Calculated properties

non-crystalline InGaZnO4 formed by cooling at 270 kelvin per picosecond, Ga atom (bonded to 5 O; to 4 O without the defect; 3.69 Å from the defect) at an O vacancy holding two H (charge 0; as two H on metals; the missing O was bonded to 1 In, 1 Ga and 2 Zn; nearest metals Ga at 1.9 Å, Zn at 2.1 Å, Zn at 3.1 Å, In at 3.3 Å and In at 3.4 Å)
functional: DFT (r2SCAN)
remark: not checked against measurements; a learned potential made the glass; includes a lasting rearrangement of the glass; with the core hole its sign may differ
initial-state Ga 1s core-level shift (CLS) from the mean Ga binding energy in the defect-free film: -0.10 eV
Ga 1s BE shift (initial state only, same atom, defective minus pristine): -0.02 eV